| compound | symmetry | system | theory | remark | result |
|---|---|---|---|---|---|
| ZnCu₂SiTe₂S₂ | C2 | Sb_Te | the study of a defect (r2SCAN, along one configuration coordinate) | - | acceptor-related photoluminescence bandwidth (room temperature) 0.18 eV |
| NiCo₈ | I4/mmm | - | r²SCAN | - | formation energy of the most stable exchange antisite pair 0.03 eV |
| Cu2Al2SeS3 | C2 | element: Cu | HSE06 | - | average binding energy of interstitial Cu -0.94 eV; ΔV/V0 on Cu insertion 12.6 %; calculated energy gap Eg of the copper-filled host 1.94 eV |
| ordered Mg₂.₅Zn₀.₅N₂(0 3 1) | Pmmn | - | r²SCAN | may be polar | specific surface energy 1.21 J m-2 |
| Cu₂Mg₂Ca₃P₄ | P-3m1 | Cuᵢ | the study of a defect (r2SCAN, against HSE06's band edges) | - | ΔHf of the defect at EF = E_VBM + Eg/2 in its most favorable growth limit 1.83 eV; ΔEf of the interstitial (EF at mid-gap, μ of the pure element) 1.83 eV |
| Ti7AgAl24 | P4/mmm | compare: mixture | PBEsol | - | volume V from the PBE functional revised for solids (PBEsol) 15.66 Å3/atom; PBEsol formation energy -0.343 eV atom⁻¹ |
| Ba2CuO2Br | R-3m | - | r2SCAN+rVV10 | - | net magnetization 0.00 μB/atom |
| HgAsP(0001) | R3m | - | r2SCAN+rVV10 | - | specific surface energy 0.22 J m-2 |
| NiFeGd₂ | P6₃/mmc | - | r²SCAN | - | enthalpy of formation -0.10 eV atom⁻¹ |
| Mg5Pd2 | P63/mmc | - | r²SCAN | - | bulk modulus B 67 GPa |
| MnTaB₃ | Cmcm | - | r²SCAN | - | crystal density 10.01 g/cm^3; E_hull (compound itself excluded from the hull) 16 meV per atom; cohesive energy 6.58 eV atom⁻¹; Fermi-level density of states 0.26 per eV per atom |
| lanthanum zirconate(1 0 0) | Fd-3m | - | r2SCAN+rVV10 | - | semilocal ionisation potential IP = E_vac − EV 2.75 eV; electron affinity (semilocal DFT) -1.76 eV |